According to ωB97X-D3(BJ), the reaction of TiBr$_4$ with Si$_2$H$_6$ to form Ti(SiH$_3$)Br$_3$ and SiH$_3$Br in the gas phase has a Ti-Si distance (new bond in the first product) of 2.50 Å, a Ti-Si Mayer bond order (new bond in the first product) of 0.96, a Hirshfeld charge on the Ti in the first product of 0.27 e, a Si-Br distance (new bond in the second product) of 2.21 Å, a Si-Br Mayer bond order (new bond in the second product) of 1.13 and a Hirshfeld charge on the Si in the second product of 0.31 e.

At the ωB97X-D3(BJ) level, the reaction of TiF$_4$ with SiHCl$_3$ to form Ti(SiCl$_3$)F$_3$ and HF in the gas phase shows a Ti-Si distance (new bond in the first product) of 2.53 Å, a Ti-Si Mayer bond order (new bond in the first product) of 0.92, a Hirshfeld charge on the Ti in the first product of 0.65 e, a H-F distance (new bond in the second product) of 0.93 Å and a H-F Mayer bond order (new bond in the second product) of 0.97.

According to ωB97X-D3(BJ), the gas-phase silylation Ti(N(CH3)2)3Cp + Si2H6 → Ti(N(CH3)2)2(SiH3)Cp + SiH3N(CH3)2 has a Ti-Si distance (new bond in the first product) of 2.55 Å, a Ti-Si Mayer bond order (new bond in the first product) of 0.89, a Hirshfeld charge on the Ti in the first product of 0.32 e, a Si-N distance (new bond in the second product) of 1.72 Å, a Si-N Mayer bond order (new bond in the second product) of 1.11 and a Hirshfeld charge on the Si in the second product of 0.34 e.

At the ωB97X-D3(BJ) level, the gas-phase silylation Ti(N(CH3)2)2Cl2 + SiH4 → Ti(N(CH3)2)2(SiH3)Cl + HCl shows a Ti-Si distance (new bond in the first product) of 2.53 Å, a Ti-Si Mayer bond order (new bond in the first product) of 0.92, a Hirshfeld charge on the Ti in the first product of 0.38 e, a H-Cl distance (new bond in the second product) of 1.28 Å and a H-Cl Mayer bond order (new bond in the second product) of 0.99.

At the ωB97X-D3(BJ) level, the gas-phase silylation TiCpCl3 + Si2H6 → Ti(SiH3)CpCl2 + SiH3Cl shows a Ti-Si distance (new bond in the first product) of 2.51 Å, a Ti-Si Mayer bond order (new bond in the first product) of 0.91, a Hirshfeld charge on the Ti in the first product of 0.27 e, a Si-Cl distance (new bond in the second product) of 2.05 Å, a Si-Cl Mayer bond order (new bond in the second product) of 1.13 and a Hirshfeld charge on the Si in the second product of 0.34 e.

According to ωB97X-D3(BJ), gaseous Ti(SiH3)Cl3 (name: trichloro(silyl)titanium) has a Ti-Si distance of 2.510 Å, a Ti-Cl distance (center to ligand) of 2.169 Å, a smallest Cl-Ti-Cl angle of 118 degrees, a largest Cl-Ti-Cl angle of 119 degrees and a Cl-Ti-Si angle of 97 degrees.

According to ωB97X-D3(BJ), the reaction of TiF$_4$ with Si$_2$H$_6$ to form Ti(SiH$_3$)F$_3$ and SiH$_3$F in the gas phase has a Ti-Si distance (new bond in the first product) of 2.54 Å, a Ti-Si Mayer bond order (new bond in the first product) of 0.96, a Hirshfeld charge on the Ti in the first product of 0.65 e, a Si-F distance (new bond in the second product) of 1.61 Å, a Si-F Mayer bond order (new bond in the second product) of 1.06 and a Hirshfeld charge on the Si in the second product of 0.43 e.

At the ωB97X-D3(BJ) level, the reaction of TiF$_4$ with SiH$_4$ to form Ti(SiH$_3$)F$_3$ and HF in the gas phase shows a Ti-Si distance (new bond in the first product) of 2.54 Å, a Ti-Si Mayer bond order (new bond in the first product) of 0.96, a Hirshfeld charge on the Ti in the first product of 0.65 e, a H-F distance (new bond in the second product) of 0.93 Å and a H-F Mayer bond order (new bond in the second product) of 0.97.